Calculated properties

An O atom (in C3H11HfO6Ti; bonded to H and Hf; one of 2 alike) of the adsorbed product of the step Hf-O-H* + Ti(OMe)4 → Hf-O-Ti(OMe)3* + MeOH (earlier: HfCl4 binds at O-H and loses Cl as HCl, then H2O replaces the grafted group's Cl with OH, releasing HCl (three times)) on (101) surface of α-cristobalite SiO<sub>2</sub> with a single-silanol density of 4.9 nm⁻² (surface coverage 0.61 nm⁻²) was studied in HSE06 ΔSCF on r2SCAN+rVV10 geometries (remark: its lab check passed, but had no case like this; the product may have lower forms), where its O 1s binding energy (referenced to the vacuum level of the adsorbate-free surface, calibrated to one measured line) equals 537.41 eV and its O 1s CLS relative to the substrate component equals -0.54 eV. A surface O atom (bonded to 3 Hf; 2.7 Å below the surface's top heavy atom; one of 11 alike) of clean a-HfO<sub>2</sub> slab was studied in PBEsol ΔSCF on r2SCAN+rVV10 geometries (remark: its lab check passed, but had no case like this; one small patch, and a learned potential made the glass), where its vacuum-referenced O 1s core-level binding energy calibrated against one experimental peak equals 535.76 eV and its O 1s CLS relative to the substrate component equals -0.01 eV. A surface O atom (bonded to 3 Al, and to Al of the adsorbate; 0.1 Å below the adsorbate-free surface's top heavy atom; one of 3 alike) beside intact adsorbed AlMe2Cl on Al<sub>2</sub>O<sub>3</sub>(0001) (α phase, clean surface) (surface coverage 0.73 nm⁻²) was studied in HSE06 ΔSCF on r2SCAN+rVV10 geometries (remark: its lab check passed, but had no case like this), where its O 1s binding energy (referenced to the vacuum level of the adsorbate-free surface, calibrated to one measured line) equals 536.21 eV and its O 1s CLS relative to the substrate component equals 0.97 eV. Within r2SCAN ΔSCF on r2SCAN+rVV10 geometries, a surface O atom (bonded to H and Ga, and to Ga of the adsorbate; donating an H bond to O; 0.2 Å below the adsorbate-free surface's top heavy atom) beside intact adsorbed GaEt3 on amorphous InGaZnO4 with 6.9 OH per nm² (coverage 0.86 per nm²) (remark: its lab check passed, but had no case like this; one small patch, and a learned potential made the glass; the surface is metastable, as it has a lower form) is found to have an O 1s binding energy (referenced to the vacuum level of the adsorbate-free surface, calibrated to one measured line) of 536.68 eV, an O 1s CLS relative to the substrate component of 2.13 eV, an O 1s XPS shift due to initial-state effects, measured from the substrate's own peak of 0.93 eV and a final-state relaxation term in BE(O 1s) − BE(substrate O 1s) of 1.20 eV. Within RPBE ΔSCF on r2SCAN+rVV10 geometries, an O atom (in C5O5W; bonded to C; one of 3 alike) of reacted W(CO)6 (split into C5O5W (on Ru) and CO (on Ru)) on Ru(0001) with a quarter monolayer of atomic oxygen adsorbed at hcp hollows in a (2×2) arrangement (surface coverage 0.99 nm⁻²) (remark: its lab check passed, but had no case like this; other products may be lower) is found to have an O 1s core-level binding energy relative to E<sub>F</sub> (calibrated against one experimental peak) of 532.33 eV. An O atom (bonded to S, and to Si of the surface) of intact adsorbed SOCl2 on bare Si(100) in the p(2×2) buckled-dimer reconstruction (surface coverage 0.85 nm⁻²) was studied in r2SCAN ΔSCF on r2SCAN+rVV10 geometries (remark: its lab check passed, but had no case like this; at best metastable, as a reacted form is lower; a bond of the surface opens; less sure, as electrons probably drifted into a level that the hole pulls down), where its O 1s binding energy (referenced to the vacuum level of the adsorbate-free surface, calibrated to one measured line) equals 537.25 eV. An O atom (bonded to C; O-C 1.14 Å) of intact adsorbed CoCp(CO)2 on uncovered (111) face of CoSi<sub>2</sub> with a terminal silicon–cobalt–silicon trilayer (surface coverage 0.91 nm⁻²) was studied in PBEsol ΔSCF on r2SCAN+rVV10 geometries (remark: its lab check passed, but had no case like this; partly dissociated, with a bond stretched by over 18%), where its O 1s core-level binding energy relative to E<sub>F</sub> (calibrated against one experimental peak) equals 532.98 eV. Within PBEsol ΔSCF on r2SCAN+rVV10 geometries, a surface O atom (bonded to H and Al, and to Hf of the adsorbate; donating an H bond to O; level with the adsorbate-free surface's top heavy atom) beside the adsorbed product of the step O-H* + Hf(NMe2)4 → O-Hf(NMe2)3* + HNMe2 on (OH + H)/AlN(10-10) (one Al-OH bond per top Al, one N-H bond per top N) (surface coverage 1.08 nm⁻²) (remark: its lab check passed, but had no case like this; the surface is metastable, as it has a lower form; the product may have lower forms) is found to have an O 1s binding energy (referenced to the vacuum level of the adsorbate-free surface, calibrated to one measured line) of 536.55 eV. An O atom (in CH2O; bonded to C, and to 2 Mo of the surface) of the adsorbed product of the step OMe* → H2C=O* + H* (earlier: OMe is adsorbed alone) on clean Mo(110) surface (surface coverage 0.89 nm⁻²) was studied in r2SCAN ΔSCF on r2SCAN+rVV10 geometries (remark: the product may have lower forms), where its O 1s core-level binding energy relative to E<sub>F</sub> (calibrated against one experimental peak) equals 531.21 eV. Within r2SCAN ΔSCF on r2SCAN+rVV10 geometries, an O atom (bonded to H and S, and to Ti of the surface) of intact adsorbed MeSO3H on bare TiN (100) substrate (surface coverage 0.86 nm⁻²) (remark: its lab check passed, but had no case like this; at best metastable, as a reacted form is lower) is found to have an O 1s core-level binding energy relative to E<sub>F</sub> (calibrated against one experimental peak) of 535.08 eV. A surface O atom (bonded to 2 Zr, and to Hf of the adsorbate; 0.1 Å above the adsorbate-free surface's top heavy atom) beside intact adsorbed HfCl4 on ZrO<sub>2</sub>(-111) (monoclinic, clean surface) (surface coverage 0.75 nm⁻²) was studied in HSE06 ΔSCF on r2SCAN+rVV10 geometries (remark: its lab check passed, but had no case like this; partly dissociated, with a bond stretched by over 18%), where its O 1s binding energy (referenced to the vacuum level of the adsorbate-free surface, calibrated to one measured line) equals 535.34 eV and its O 1s CLS relative to the substrate component equals 0.16 eV. Within r2SCAN ΔSCF on r2SCAN+rVV10 geometries, an O atom (bonded to H and C, and to Ta of the surface) of intact adsorbed MeOH on bare cubic TaN(100), distorted (coverage 0.65 per nm²) (remark: its lab check passed, but had no case like this; the thin slab distorts; the surface is metastable, as it has a lower form; the slab is probably too thin, so it may be 0.4 eV off) is found to have an O 1s core-level binding energy relative to E<sub>F</sub> (calibrated against one experimental peak) of 534.62 eV. An O atom (in CH3O3S; bonded to S; accepting an H bond from O; one of 2 alike) of the adsorbed product of the step OH* + MeSO3H → O3SMe* + H2O on hydroxylated MgO(111) surface with 13.1 bridging OH groups per nm² (surface coverage 1.09 nm⁻²) was studied in r2SCAN ΔSCF on r2SCAN+rVV10 geometries (remark: its lab check passed, but had no case like this; the product may have lower forms), where its O 1s binding energy (referenced to the vacuum level of the adsorbate-free surface, calibrated to one measured line) equals 535.17 eV, its O 1s CLS relative to the substrate component equals 2.94 eV, its O 1s XPS shift due to initial-state effects, measured from the substrate's own peak equals 2.38 eV and its final-state relaxation term in BE(O 1s) − BE(substrate O 1s) equals 0.56 eV. Within r2SCAN ΔSCF on r2SCAN+rVV10 geometries, an O atom (bonded to H and C) of intact adsorbed HCOOH on clean Ir(111) surface (surface coverage 0.98 nm⁻²) is found to have an O 1s core-level binding energy relative to E<sub>F</sub> (calibrated against one experimental peak) of 533.23 eV.